Computed values

| Formula | Case | Theory | Remark | Change in the vacuum level from the unmodified surface, with potentials aligned deep in the slab [eV] |
|---|---|---|---|---|
| initially clean Cu2O(111) with 2.4 nm⁻² of O replaced, each by 2 Cl | 1.24 nm² slab cell | r2SCAN+rVV10 | a rebuilt layer, which a real surface needn't reach | 0.77 |
| reconstructed hydroxylated (0001) surface of hexagonal La2O3 with 2.5 of its OH groups per nm² replaced by chlorine | 1.20 nm² slab cell | HSE06//r2SCAN+rVV10 | a rebuilt layer, which a real surface needn't reach | 0.98 |